With PBEsol on HSE06 geometries, we obtain for Zr on In's site next to interstitial O in bixbyite In2O3 [Ia-3] (charge 0, spin 1/2, on the In site with 6 O at a mean 2.19 Å, about C1 symmetry, nucleus: In with 6 O at 2.09 to 2.22 Å, 3.8 Å from the atom with the most spin) (remark: this charge is never the stable one) a quadrupolar coupling constant C$_{Q}$ of ¹¹⁵In of 141 MHz and a local spin population from Voronoi analysis of 0.002 electrons. With DD-PBE0 on HSE06 geometries, we obtain for a Li–Zn defect pair (Li$_{\mathrm{Zn}}$–Zn$_{\mathrm{Ga}}$) in InGaZnO$_{4}$ (IGZO) [P2/m, #10] (Ga and Zn ordered in rows, charge +1, spin 3/2, about C1 symmetry, nucleus: In with 6 O at 2.15 to 2.24 Å, 4.45 Å from the atom with the most spin) a quadrupolar coupling constant C$_{Q}$ of ¹¹⁵In of 187 MHz and a local spin population from Voronoi analysis of -0.001 electrons.